First-principles data

Compound & System & Method & Remark & Quadrupole coupling C_Q of ¹⁷O [MHz] \\
\hline
low-density a-InGaZnO$_{4}$ model with ρ = 5.53 g·cm⁻³ & O atom (bonded to 1 Ga and 3 Zn at 1.91 to 2.27 Å), melt-quench model no. 8, without defects & HSE06 on r2SCAN geometries & such values missed their lab check; a learned potential made the glass; the sign means little, as η is near 1 & 2.91 \\